Computed values

r²SCAN+rVV10 gives the reaction OMe* + MoOCl4 → MoOCl4(OMe)* (bound by one of its O in the place of that OMe) on OCH3-terminated α-cristobalite SiO2(101) (4.9 OCH3/nm²) (A = 1.63 nm² per cell) a length of the new Mo-O bond in the product of 1.83 Å and a length of the new O-Si bond in the product of 1.64 Å. transition-state theory on optB88-vdW//r²SCAN+rVV10 predicts that the reaction C4H12NSi* → CH3* + C3H9NSi* at a full inhibitor layer of bis(dimethylamino)dimethylsilane (bound by SiMe2(NMe2)2 → SiC4H12N* + C2H6N*; 1.1 per nm²) on TiN (100), bare (A = 1.78 nm² per cell) (remark: r2SCAN+rVV10 missed its lab check on layers' densities and losses; with estimated vibrations) has an Arrhenius Ea,fwd at 250 °C of 1.73 eV, a log10(kf/s⁻¹) at 250 °C of -3.6 and a log10(forward TOF / s⁻¹) at 250 °C, without the back reaction of -3.6. transition-state theory on r²SCAN+rVV10 predicts that the reaction [C6H5O3P]H* + Hf(NMe2)4 → [C6H5O3P]Hf(NMe2)3* + HNMe2 (Hf(NMe2)4 = tetrakis(dimethylamido)hafnium) at a full inhibitor layer of phenylphosphonic acid (bound by PhPO3H2 + OH* → PC6H5O3* + H* + H2O; 3.3 per nm²) on amorphous HfO2 with 6.7 OH per nm² (1.19 nm² cell, gas at 10 Pa) (remark: not checked against measurements; from a constrained structure, not a true saddle; one patch of a glass that a learned potential made; the separated products may be too high; the top may be a constrained point on the way into the layer; with estimated vibrations) has a log10 of the site-normalized net reaction rate in s⁻¹ at 150 °C, with competing channels neglected of -8.3, a log10 of the site-normalized net reaction rate in s⁻¹ at 250 °C, with competing channels neglected of -7.7 and a log10 of the site-normalized net reaction rate in s⁻¹ at 350 °C, with competing channels neglected of -7.4. rev-vdW-DF2//r²SCAN+rVV10 predicts that MoO2Cl2 adsorbed on a full inhibitor layer of aniline (bound by aniline → C6H6N* + ½ H2; 2.7 per nm²) on W(110) (clean surface) (A = 1.48 nm² per cell) (remark: not checked against measurements) has a molecular adsorption energy (negative if bound) of -2.43 eV.